Calculated properties

compound, space group, functional, remark, result
ZrAu2Zn8, Immm, DFT-r2SCAN, -, magnitude of the Au quadrupole coupling constant 162 MHz; frequency of the uppermost Au NQR line 82.1 MHz
wulfenite (lead molybdate), -, DFT-r2SCAN, -, polaron mass for holes 4.9 m_0
Sr2PdO4, Pbam, DFT-r2SCAN, -, polaron-renormalized electron effective mass 4.0 m_0; polaron mass for holes 3.0 m_0
Sn2Sb2Te5, P-3m1, r²SCAN + spin-orbit coupling, "The undoped crystal's own electrons and holes change the coefficient by 10 μV/K or more up to 10¹⁹ per cm³ at 300 K, up to 10²⁰ at 600 K and up to 10²⁰ at 900 K, and the second set's often at heavier doping and lower temperature too. Those values hang on the overlap, and on giving electrons and holes the same relaxation time. r2SCAN can close a real gap", undoped c-axis Seebeck coefficient at 300 K 70 μV/K; undoped c-axis Seebeck coefficient at 600 K 93 μV/K; undoped c-axis Seebeck coefficient at 900 K 91 μV/K